First-principles data

Q: What does r2SCAN+U+rVV10 shifted to the HSE06 gap give for monoclinic Br6 Rb3 V1 [P2_1/c, no. 14]?
A: The refractive index in the long-wavelength limit is 1.74, the ion-clamped dielectric constant is 3.04, the refractive index at 589 nm is 1.79, the long-wavelength birefringence is 0.008, the birefringence value (Δn) at λ = 589 nm is 0.010 and the Abbe's number is 20.

Q: What does r2SCAN+rVV10 give for monoclinic Bi1 Se4 Y5 [C2/m, no. 12]?
A: The number of 4d electrons per yttrium atom in filled states is 2.2, the number of 6s electrons per bismuth atom in filled states is 1.5, the centroid of the occupied Bi 6s PDOS (E_F = 0) is -11.66 eV, the number of 6p electrons per bismuth atom in filled states is 3.9, the centroid of the occupied Bi 6p PDOS (E_F = 0) is -2.95 eV and the number of 4p electrons per selenium atom in filled states is 4.6.

Task: estimate the DFT-r2SCAN result for tetragonal Ga2 N1 Ti6 [I4/mmm, no. 139].
Answer: formation energy -0.74 eV/atom

Task: estimate the DFT-r2SCAN result for orthorhombic Na11 O8 Zn2 [Pmm2, no. 25].
Answer: plasma frequency 0.40 eV, √⟨v_F²⟩ 0.54 ×10⁵ m/s, ρ_0λ product 187 ×10⁻¹⁶ Ω m², minimum unscreened plasma frequency 0.27 eV, maximum Drude plasma frequency 0.46 eV and ρλ product along the best axis 143 ×10⁻¹⁶ Ω m²

Task: estimate the DFT-r2SCAN result for FeNi4Pt4 [I4/mmm].
Answer: formation energy -0.13 eV/atom

Q: What does r2SCAN+rVV10 give for TcBr4 [P2/c]?
A: The conduction-band effective mass is 3.00 mₑ.

Task: estimate the r2SCAN shifted to the HSE06 gap+SOC result for monoclinic Ce1 Cl6 Pt1 [C2/m, no. 12].
Answer: refractive index in the long-wavelength limit 2.19, ion-clamped dielectric constant 4.79, refractive index at 589 nm 2.75, long-wavelength birefringence 0.421, birefringence value (Δn) at λ = 589 nm 1.427 and photon energy hν at the 1 per micron onset of direct absorption 1.73 eV

Q: What does r2SCAN+U give for triclinic O32 Sb7 V9 [P-1, no. 2]?
A: The conduction-band effective mass is 9.40 mₑ.

Q: What does DFT-r2SCAN give for trigonal Cm2O2S [P-3m1, no. 164]?
A: The volume is 17.9 Å³ per atom.

Task: estimate the r2SCAN shifted to the HSE06 gap result for tetragonal Cr1 Cs2 H5 [P4/mmm, no. 123].
Answer: photon energy hν at the 1 per micron onset of direct absorption 3.92 eV, calculated absorption edge offset above E_g 0.37 eV, photon energy hν at the 10 per micron onset of direct absorption 4.95 eV, direct-transition absorption coefficient α(589 nm) 0.00 per μm and ideal PCE at 0.5 μm absorber thickness (direct transitions only) 0.1 %

Task: estimate the DFT-r2SCAN result for BaPuO3 [Pm-3m].
Answer: NN Pu–O separation 2.20 Å and NN Ba–O separation 3.11 Å

Task: estimate the r2SCAN+rVV10 shifted to the HSE06 gap result for monoclinic Ag1 K1 Na1 P1 [P2_1/m, no. 11].
Answer: refractive index in the long-wavelength limit 2.69, ion-clamped dielectric constant 7.23, refractive index at 589 nm 3.56, long-wavelength birefringence 0.609, birefringence value (Δn) at λ = 589 nm 1.777 and photon energy hν at the 1 per micron onset of direct absorption 1.97 eV